Simulation summary

amorphous Al2O3 on an amorphous SiO2 substrate, O vacancy with added 2 F (charge 0; 0.2 Å into the amorphous Al2O3 from the interface; nearest its centre are F at 0.9 Å, Si at 1.6 Å and F at 1.7 Å) in a stack / PBEsol on HSE06 geometries (remark: atoms' shifts narrowly missed their lab check; one small model of the interface) / defect-induced initial-state Al 2p CLS of a single atom at 2.9 Å from the centre of the defect -0.65 eV / defect-induced initial-state O 1s CLS of a single atom at 3.0 Å from the centre of the defect 0.38 eV / defect-induced initial-state O 1s CLS of a single atom at 3.2 Å from the centre of the defect 0.18 eV / defect-induced ΔEB(O 1s) (initial state, one atom 3.4 Å from the defect center, lower of 2 distinct values there) -0.03 eV / defect-induced ΔEB(O 1s) (initial state, one atom 3.4 Å from the defect center, higher of 2 distinct values there) 0.24 eV / defect-induced initial-state Si 2p CLS of a single atom at 3.5 Å from the centre of the defect 0.08 eV
Al2O3/Si(001), O vacancy (charge +2; 3.8 Å into the amorphous Al2O3 from the interface; nearest its centre are Al at 2.0 Å, O at 2.0 Å and O at 2.4 Å) in a stack / PBEsol on HSE06 geometries (remark: atoms' shifts narrowly missed their lab check; one small model of the interface; includes a wider rearrangement of the stack; an unsure alignment) / defect-induced ΔEB(Al 2p) (initial state, one atom 2.8 Å from the defect center, lower of 2 distinct values there) 1.08 eV / defect-induced ΔEB(Al 2p) (initial state, one atom 2.8 Å from the defect center, higher of 2 distinct values there) 1.66 eV / defect-induced initial-state O 1s CLS of a single atom at 2.9 Å from the centre of the defect 0.54 eV / defect-induced ΔEB(O 1s) (initial state, one atom 3.0 Å from the defect center, lower of 2 distinct values there) 0.74 eV / defect-induced ΔEB(O 1s) (initial state, one atom 3.0 Å from the defect center, higher of 2 distinct values there) 1.57 eV / defect-induced ΔEB(Al 2p) (initial state, one atom 3.1 Å from the defect center, lower of 2 distinct values there) 0.41 eV